Task: estimate the PBEsol result for the (1 0 0) surface of tetragonal W8Cr (I4/mmm) (film 9.4 angstroms in thickness).
Answer: density of states N(E) averaged over approximately E_F ± 0.2 eV 0.791 states/eV per atom

Q: What does HISS give for the (0 0 1) surface of monoclinic Sc2NO (C2/c) (film 6.7 angstroms in thickness)?
A: The density of states N(E) averaged over approximately E_F ± 0.2 eV is 0.275 states/eV per atom.

Q: What does HSE06 give for BaYBi (I4/mmm)?
A: The density of states N(E) averaged over approximately E_F ± 0.2 eV is 1.006 states/eV per atom.

Task: estimate the r²SCAN result for a (110)-oriented film of PdAu8 (roughly 12 Å in thickness, a {100} face of the cubic parent, outermost gold substituted with lithium).
Answer: density of states N(E) averaged over approximately E_F ± 0.2 eV 0.291 states/eV per atom

Q: What does HSE06 give for a (100)-oriented film of TaRuRhGe (ca. 8 Å thick, outermost rhodium exchanged for platinum)?
A: The density of states N(E) averaged over approximately E_F ± 0.2 eV is 0.407 states/eV per atom.

Q: What does PBEsol give for tetragonal ordered Ta0.2Nb0.8Mn (P4/mmm)?
A: The density of states N(E) averaged over approximately E_F ± 0.2 eV is 0.320 states/eV per atom, the G_VRH is 98.93 GPa, the polycrystalline Young's modulus (Hill) is 261.4 GPa, the elastic constant C11 is 466.0 GPa, the elastic constant C12 is 132.1 GPa and the elastic constant C13 is 132.6 GPa.

Q: What does r2SCAN+rVV10 give for the (1 0 0) surface of monoclinic CoVS3 (P21/m) (film 17.5 angstroms in thickness) (remark: doubtful: the average over energy may be far from the value at the Fermi level itself, and can even change the other way)?
A: The density of states N(E) averaged over approximately E_F ± 0.2 eV is 0.540 states/eV per atom.

Task: estimate the TASK result for monoclinic PdAuCu3 (C2/c).
Answer: density of states N(E) averaged over approximately E_F ± 0.2 eV 0.270 states/eV per atom

Task: estimate the vdW-DF2 result for tetragonal Mn8Co (I4/mmm) (remark: not the ground state; doubtful: the cells may be in different spin or electronic states, so their differences needn't come from the stated change).
Answer: density of states N(E) averaged over approximately E_F ± 0.2 eV 1.579 states/eV per atom

Q: What does mBEEF give for cubic WAl (Fd-3m)?
A: The density of states N(E) averaged over approximately E_F ± 0.2 eV is 0.244 states/eV per atom and the average v_F is 4.545 10⁵ m/s.

Q: What does HSE06 give for trigonal CoPdNi2 (P3m1)?
A: The density of states N(E) averaged over approximately E_F ± 0.2 eV is 0.387 states/eV per atom and the spin polarization near the Fermi level is -41.22 %.

Task: estimate the r²SCAN result for SrIn8 (I4/mmm).
Answer: density of states N(E) averaged over approximately E_F ± 0.2 eV 0.420 states/eV per atom

Q: What does r²SCAN give for the (11-20) surface of CaNbB4 (P6/mmm) (4.6 Å film) (remark: doubtful)?
A: The density of states N(E) averaged over approximately E_F ± 0.2 eV is 0.254 states/eV per atom.

Q: What does optB88-vdW give for the (110) surface of AuZnGe (F-43m) (8.6 Å film) (remark: doubtful)?
A: The density of states N(E) averaged over approximately E_F ± 0.2 eV is 0.420 states/eV per atom.

Task: estimate the HSE06 result for the (11-20) surface of rhombohedral SrCaNiZn (R3m) (film 8.3 angstroms in thickness) (remark: doubtful).
Answer: density of states N(E) averaged over approximately E_F ± 0.2 eV 0.413 states/eV per atom

Q: What does HSE06 give for the (100) surface of TiTaSb (I4/mmm) (8.0 Å film)?
A: The density of states N(E) averaged over approximately E_F ± 0.2 eV is 0.479 states/eV per atom.